| formula | system | theory | remark | result |
|---|---|---|---|---|
| bare Ru(0001) slab | tetrakis(dimethylamido)hafnium adsorbed on a full inhibitor layer of (dimethylamino)dimethyl(octyl)silane (bound by SiMe2(nOct)(NMe2) → SiC12H28N* + ½ H2; 1.9 per nm²), simulation cell cross-section 1.57 nm² | transition-state theory on r2SCAN+rVV10 | not checked against measurements; may include the layer's own decomposition; with estimated vibrations | log10 of the prefactor of molecular desorption in s⁻¹ (250 °C) 19.1 |
| amorphous HfO₂ with 6.7×10¹⁴ OH/cm² | reaction O-H* + MoOCl4 → O-MoOCl3* + HCl, simulation cell cross-section 1.19 nm² | rev-vdW-DF2//r2SCAN+rVV10 | not checked against measurements; one patch of a glass that a learned potential made | reaction energy (from the separated reactants to the separated products) -1.25 eV |
| bare Cu(111) slab | reaction [C6H6N]* + Cu(hfac)2 → hfac* + [C6H6N]Cu(hfac) (Cu(hfac)2 = bis(hexafluoroacetylacetonato)copper) at a full inhibitor layer of aniline (bound by aniline → C6H6N* + ½ H2; 5.4 per nm²), less one molecule per cell,, in-plane cell area 1.48 nm², pressure of the gas 10 Pa | transition-state theory on rev-vdW-DF2//r2SCAN+rVV10 | not checked against measurements; a surface atom is drawn up, over an unknown barrier; no saddle was found; the products lie above the transition state; with estimated vibrations | log10 of the reaction probability per collision (250 °C) -20.4 |
| (2×1)-reconstructed Si(100) with each dimer capped by one NH₂ and one H (NH₂ groups all on the same side of the row) | reaction N-H* + HfCp(NMe2)3 → N-Hf(NMe2)3* + CpH (HfCp(NMe2)3 = (cyclopentadienyl)tris(dimethylamido)hafnium), in-plane cell area 1.18 nm², pressure of the gas 10 Pa | transition-state theory on r2SCAN+rVV10 | this method missed its lab check on sticking probabilities; a higher saddle may lie on the way; crowded by its periodic images; with estimated vibrations | log10 of the net rate per site in s⁻¹, ignoring competing reactions (150 °C) -15.1; log10 of the net rate per site in s⁻¹, ignoring competing reactions (250 °C) -13.2; log10 of the net rate per site in s⁻¹, ignoring competing reactions (350 °C) -11.8; log10 of the net rate per site in s⁻¹, ignoring competing reactions (450 °C) -10.9 |
| non-crystalline Si₃N₄ with 4.3 surface NH₂ and 4.3 surface NH per square nanometer | reaction N-H* + Mn(iPr-amd)2 → N-Mn(iPr-amd)* + HiPr-amd (Mn(iPr-amd)2 = bis(N,N'-diisopropylacetamidinato)manganese), in-plane cell area 2.33 nm², pressure of the gas 10 Pa | transition-state theory on r2SCAN+rVV10 | not checked against measurements; its edge-sharing tetrahedra may be unusually reactive; one patch of a glass that a learned potential made; the slab has a lower form | Arrhenius activation energy of desorption of the gaseous product (250 °C) 1.19 eV; log10 of the prefactor of desorption of the gaseous product in s⁻¹ (250 °C) 19.8; log10 of the rate constant of desorption of the gaseous product in s⁻¹ (250 °C) 8.3 |
| Ge(100)-(2×1) with two H per dimer, one on each dimer atom | reaction Ge-H* + PH2(tBu) → Ge-PH(tBu)* + H2 (PH2(tBu) = (tert-butyl)phosphine), in-plane cell area 1.28 nm², pressure of the gas 10 Pa | transition-state theory on r2SCAN+rVV10 | this method missed its lab check on sticking probabilities; with estimated vibrations | log10 of the net rate per site in s⁻¹, ignoring competing reactions (150 °C) -18.2; log10 of the net rate per site in s⁻¹, ignoring competing reactions (250 °C) -14.8; log10 of the net rate per site in s⁻¹, ignoring competing reactions (350 °C) -12.4; log10 of the net rate per site in s⁻¹, ignoring competing reactions (450 °C) -10.7 |
| amorphous SiO₂ with 4.1×10¹⁴ OH/cm² | reaction Mo(CO)6 → Mo(CO)5* + CO at a full inhibitor layer of (dimethylamino)dimethyl(octyl)silane (bound by SiMe2(nOct)(NMe2) + H* → SiC10H23* + C2H7N; 2.8 per nm²), less one molecule per cell,, in-plane cell area 1.45 nm², pressure of the gas 10 Pa | transition-state theory on ωB97M-V//r2SCAN+rVV10 | not checked against measurements; one patch of a glass that a learned potential made; the reference layer relaxed to a lower form; the slab has a lower form; with estimated vibrations | Arrhenius activation energy of the reaction from the adsorbed state (250 °C) 1.47 eV; log10 of the rate constant of the reaction from the adsorbed state in s⁻¹ (250 °C) -2.3; log10 of the reverse rate constant in s⁻¹ (250 °C) 4.8; Arrhenius activation energy of desorption of the gaseous product (250 °C) 0.08 eV; log10 of the rate constant of desorption of the gaseous product in s⁻¹ (250 °C) 12.7; log10 of the reaction probability per collision (250 °C) -14.2 |
| Si0.5Ge0.5(100), with OH on each dimer's Si and H on its Ge, on alternate sides of the row | tricarbonyl(trimethylenemethane)ruthenium adsorbed, 1.22 nm² cell | optB88-vdW//r2SCAN+rVV10 | not checked against measurements; one random arrangement of the alloy | molecular adsorption energy (negative if bound) -0.73 eV |
| bare TiN(100) | reaction Cu(dmap)2 → C10H23CuN2O2* + H* (by C-H scission, with the H going to the surface's N; Cu(dmap)2 = bis(1-dimethylamino-2-propoxo)copper), 1.78 nm² cell | rev-vdW-DF2//r2SCAN+rVV10 | r2SCAN+rVV10 missed its lab check on barriers | transition-state energy (relative to the separated reactants) -2.61 eV |
| amorphous MoO₃ with an OH density of 4.1 nm⁻², as a model of native Mo oxide | reaction O-H* + Mo(MeCp)(CO)2(NO) → O-Mo(CO)2(NO)* + MeCpH (Mo(MeCp)(CO)2(NO) = dicarbonyl(methylcyclopentadienyl)(nitrosyl)molybdenum), simulation cell cross-section 1.46 nm² | HSE06-D3(BJ)//r2SCAN+rVV10 | r2SCAN+rVV10 missed its lab check on barriers; a higher saddle may lie on the way; a lower path may exist; a spin crossing wasn't calculated; one patch of a glass that a learned potential made | activation barrier (from the adsorbed state) 1.17 eV; transition-state energy (relative to the separated reactants) 0.11 eV |
| bare W(110) slab | WCl5 adsorbed on a full inhibitor layer of butanethiol (bound by BuSH → C4H9S* + ½ H2; 6.1 per nm²), simulation cell cross-section 1.48 nm² | r2SCAN+rVV10 | the adsorbed precursor is ionized, so this holds only at about one per cell | shortest distance from the molecule's Cl to an inhibitor's H 2.80 Å; height of the precursor's W above the undisturbed layer's top heavy atom 3.5 Å; net Bader charge of the adsorbed molecule -0.54 e |
| amorphous Ta₂O₅ with 4.7×10¹⁴ OH/cm² | reaction [C4H10O3P]* + Ru(tmm)(CO)3 → [C4H10O3P]Ru(tmm)(CO)2* + CO (Ru(tmm)(CO)3 = tricarbonyl(trimethylenemethane)ruthenium) at a full inhibitor layer of butylphosphonic acid (bound by BuPO3H2 + OH* → PC4H10O3* + H2O; 4.7 per nm²), in-plane cell area 1.27 nm², pressure of the gas 10 Pa | transition-state theory on HSE06-D3(BJ)//r2SCAN+rVV10 | not checked against measurements; one patch of a glass that a learned potential made; the separated products may be too high; the slab has a lower form; with estimated vibrations | Arrhenius activation energy of desorption of the gaseous product (250 °C) 0.11 eV; log10 of the rate constant of desorption of the gaseous product in s⁻¹ (250 °C) 11.5 |
| bare Mo(110) slab | reaction C4H9S* → C4H9* + S* at a full inhibitor layer of butanethiol (bound by BuSH → C4H9S* + ½ H2; 5.9 per nm²), simulation cell cross-section 1.54 nm² | r2SCAN+rVV10 | this method missed its lab check on layers' densities and losses; the products may lie far above their lowest places | reaction energy (to the adsorbed products) -0.21 eV |
| OH-terminated 4H-SiC(0001) (one OH per surface Si atom) | (cyclopentadienyl)tris(dimethylamido)hafnium adsorbed, simulation cell cross-section 0.98 nm² | transition-state theory on rev-vdW-DF2//r2SCAN+rVV10 | not checked against measurements; on the hexagonally stacked one of this polytype's two terraces | log10 of the rate constant of molecular desorption in s⁻¹ (150 °C) 12.9 |
| disordered RuO2 layer on Ru(0001), with 3.8 OH per nm² (a model of ruthenium's native oxide) | reaction O-H* + Ru(EtCp)2 → O-Ru(EtCp)* + EtCpH (Ru(EtCp)2 = bis(ethylcyclopentadienyl)ruthenium) at a full inhibitor layer of pyridine (bound by pyridine → pyridine*; 1.9 per nm²), 1.57 nm² cell | optB88-vdW//r2SCAN+rVV10 | not checked against measurements; an unconfirmed saddle; its electronic state is in doubt; one patch of a glass that a learned potential made; the reference layer relaxed to a lower form | transition-state energy (relative to the separated reactants) 0.42 eV; activation barrier (from the adsorbed state) 1.81 eV; shift of the transition-state energy by the inhibitor (inhibited less uninhibited surface, each at its best site) 0.32 eV |
| amorphous TiO₂ with 4.1 OH/nm² after O-H* + Mo(cht)(CO)₃ → O-Mo(CO)₃(cht·H)* | reaction Mo(CO)3(cht·H)* + H2 → MoH(CO)3* + cht·H2, simulation cell cross-section 1.46 nm² | optB88-vdW//r2SCAN+rVV10 | not checked against measurements; one patch of a glass that a learned potential made | activation barrier (from the adsorbed state) 1.15 eV; transition-state energy (relative to the separated reactants) 1.03 eV; reaction energy (from the separated reactants to the adsorbed products) 0.09 eV; reaction energy (from the separated reactants to the separated products) 1.04 eV; reaction energy (from the separated reactants to the separated products, with the surface annealed) 0.43 eV; desorption energy of the gaseous product 0.95 eV |
| pristine cubic TaN(100), distorted | MoCl5 adsorbed on a full inhibitor layer of bis(dimethylamino)dimethylsilane (bound by SiMe2(NMe2)2 → SiC4H12N* + C2H6N*; 1.3 per nm²), simulation cell cross-section 1.54 nm² | optB88-vdW//r2SCAN+rVV10 | not checked against measurements; its electronic state is in doubt; the ideal slab's distortion is peculiar to this cell | molecular adsorption energy (negative if bound) -5.44 eV |
| bare Co(0001) slab | reaction Ru(EtCp)2 → Ru(EtCp)* + EtCp* (Ru(EtCp)2 = bis(ethylcyclopentadienyl)ruthenium) at a full inhibitor layer of trimethoxy(propyl)silane (bound by Si(nPr)(OMe)3 → SiC6H15O3* + ½ H2; 1.4 per nm²), simulation cell cross-section 1.47 nm² | optB88-vdW//r2SCAN+rVV10 | not checked against measurements | reaction energy (from the separated reactants to the adsorbed products) -0.80 eV |
| amorphous Si2N2O with 1.7 NH2, 3.4 OH and 3.4 NH per nm² | reaction O-H* + Ru(EtCp)2 → O-Ru(EtCp)* + EtCpH (Ru(EtCp)2 = bis(ethylcyclopentadienyl)ruthenium) at a full inhibitor layer of (dimethylamino)trimethylsilane (bound by SiMe3(NMe2) + H* → SiC3H9* + C2H7N; 2.5 per nm²), less one molecule per cell,, 1.18 nm² cell, gas at 10 Pa | transition-state theory on r2SCAN+rVV10 | not checked against measurements; its edge-sharing tetrahedra may be unusually reactive; one patch of a glass that a learned potential made; the slab has a lower form; with estimated vibrations | log10 of the net rate per site in s⁻¹, ignoring competing reactions (150 °C) -24.8; log10 of the net rate per site in s⁻¹, ignoring competing reactions (250 °C) -20.4; log10 of the net rate per site in s⁻¹, ignoring competing reactions (350 °C) -17.3 |
| non-crystalline Al₂O₃ with an areal fluorine density of 7.2 atoms nm⁻² | reaction F* + Hf(MeCp)2Me(OMe) → OMe* + Hf(MeCp)2MeF (Hf(MeCp)2Me(OMe) = methoxo(methyl)bis(methylcyclopentadienyl)hafnium), simulation cell cross-section 2.22 nm² | rev-vdW-DF2//r2SCAN+rVV10 | not checked against measurements; one patch of a glass that a learned potential made; the slab has a lower form | reaction energy (from the separated reactants to the adsorbed products) -1.10 eV; reaction energy (from the separated reactants to the separated products) -0.02 eV; desorption energy of the gaseous product 1.08 eV |